With HSE06, we obtain for a Si dangling bond (backed by three Si, a centre of the Pb family) with N in place of the Si near the interface of SiO2/Si(110) interface (z = 0.8 Å into Si, with z = 0 at interface 2) (remark: one site in one model; shallow levels aren't counted) a q for all EF within the Si band gap of 0.00 e.
With HSE06, we obtain for interstitial O near the interfaces of the Hf0.5Zr0.5O2/SiO2/Si(001) structure (1.5 Å into the amorphous SiO2 from interface 2, the first interface of SiO2 with Hf0.5Zr0.5O2, bonded to 1 O + 1 Si at charge 0, bonded to 2 Si at charge -2) (remark: one site in one model; shallow levels aren't counted) a q for all EF within the Si band gap of -2 e.